DFT results

Compound; Symmetry; Case; Functional; Remark; Result
tetragonal BaPd₂Bi₂; P4/mmm; -; DFT-r2SCAN; without LO-TO splitting; highest zone-center phonon frequency 161 cm⁻¹
orthorhombic InS; Pnnm; applied [100]–[001] shear of +1.5%; DFT-PBEsol; -; "energy relative to the unstrained cell 0.334 meV/atom; shear stress 0.302 GPa"
orthorhombic ordered Ga₀.₅Al₀.₅P₀.₇₅As₀.₂₅; Amm2; applied [001]–[010] shear of +5.4%; DFT-PBEsol; doubtful; static dielectric constant 12
rhombohedral SrV₂Sb₂O₇; R32; -; PBE+U; -; net magnetic moment 0.0 μB per atom
monoclinic LuMnPb₄; P2/m; -; DFT-PBE; -; net magnetic moment 0.0 μB per atom
CuCd2GaS4; I-42m; -3.6% biaxial strain in the (100) plane, other dimensions held; DFT-PBE; -; lowest optical phonon at the zone centre (negative if imaginary) 53.60 cm⁻¹
orthorhombic As₂O₅; Fdd2; -2.4% isotropic strain within the (100) plane; DFT-PBEsol; -; mean electron effective mass 0.44 electron masses
GaAlNP; Pmm2; -; MACE-MPA-0 (machine-learned potential); -; formation energy -0.5 eV per atom